Calculated properties

r²SCAN predicts that BKNa2P2 (space group I4/mmm) has a net magnetic moment μ of 0.00 μ_B/atom.
r2SCAN+rVV10 predicts that GaInMgTe4 (space group I-4) has a net magnetic moment μ of 0.00 μ_B/atom.